1. substitutional Ti at a site 0.3 Å below the Ru(10-11) surface: BEEF-vdW on rescaled rev-vdW-DF2 geometries (remark: the same calculation in rev-vdW-DF2 missed its lab check on pure metals) substitutional formation energy E_form (Ti supplied by solid titanium, Ru removed to solid ruthenium) -1.21 eV, E_seg (vs. equivalent site 4.4 Å deep, negative when this site is preferred) -0.12 eV
2. diamond-cubic Ge (space group Fd-3m), P on Ge's site next to a vacancy of Ge, at the measured lattice, charge -2, spin 1/2, about Cs symmetry, nucleus: Ge with 4 Ge at 2.45 to 2.46 Å, 4.29 Å from the atom with the most spin, mean of 2 alike: DD-PBE0 on HSE06 geometries (remark: probably depends on the cell's size; sensitive to the k-mesh) ∫(ρ↑ − ρ↓) dV over the atom's Voronoi cell 0.019 electrons